First-principles data

We ran r2SCAN+rVV10 on KAu(SO4)2 (C2/c, no. 15) and found that its shear modulus μ is 18 GPa and its modulus of elasticity in tension is 45 GPa.
When PaSb2 (P4/nmm, no. 129) is calculated with r2SCAN+rVV10, the shear modulus μ is 46 GPa and the modulus of elasticity in tension is 117 GPa.
When V8Ru (I4/mmm, no. 139) is calculated with r2SCAN, the shear modulus μ is 45 GPa and the modulus of elasticity in tension is 127 GPa.
We ran r2SCAN on Ba3Lu2O5Te (P4/mmm, no. 123) and found that its shear modulus μ is 42 GPa and its modulus of elasticity in tension is 106 GPa.
We ran r2SCAN on Hf5TiC5 (C2/m) and found that its shear modulus μ is 156 GPa and its modulus of elasticity in tension is 377 GPa.
We ran r2SCAN on Nb6InC4 (Cmcm, no. 63) and found that its shear modulus μ is 119 GPa and its modulus of elasticity in tension is 303 GPa.
When orthorhombic MgGeN2 (Pna21) is calculated with r2SCAN+rVV10, the shear modulus μ is 91 GPa and the modulus of elasticity in tension is 231 GPa.
When MgHf3N4 (Pm-3m, no. 221) is calculated with r2SCAN, the shear modulus μ is 191 GPa and the modulus of elasticity in tension is 461 GPa.